NbCoGa2 in P4/mmm, -3% strain along [100], no Poisson relaxation / DFT (r2SCAN) / frequency of the lowest Γ-point optical mode (negative values denote imaginary frequencies) 124.2 cm⁻¹
CuAl2-type In2Cu, strained +3% in shear between [001] and [100] / MACE-MPA-0 (machine-learned potential) / strain energy 0.702 meV/atom / τ_shear 0.372 GPa